{"formula": "AlB2-type NbB2", "sg": "P6/mmm", "case": "Re substituting for Nb, 1 in 8", "xc": "HSE06 hybrid DFT", "remark": "doubtful: it includes the strain energy of another functional's geometry", "energy of substitution [eV]": 3.12}
{"formula": "AuCoCuSn3", "sg": "P-3m1", "case": "Fe_Cu, 1/6 substitution", "xc": "r2SCAN+rVV10", "remark": "doubtful", "density of states N(E) averaged over approximately E_F ± 0.4 eV [states/eV per atom]": 0.487, "spin polarization ratio near the Fermi energy [%]": -3.25, "net spin magnetisation per cell [Bohr magnetons]": 2.957, "maximum atom-resolved spin moment [Bohr magnetons]": 2.574}